DFT results

* SnBiSbTe<sub>4</sub> [R3m], 2D form, 1L: optB88-vdW (remark: doubtful) IP 5.24 eV
* LiGaO2 [I41/amd], (001) surface, 10.7 Å film: HSE06 hybrid DFT IP 6.75 eV
* InAlAs2 [P3m1], (11-20) surface, 10.4 Å film: r2SCAN meta-GGA IP 5.39 eV
* B2 caesium bromide(110) surface, t<sub>film</sub> = 15.0 Å: HSE06@PBE IP 6.05 eV [observed: CsBr (Pm-3m): ionisation energy = 7.29 eV (photoelectric threshold)]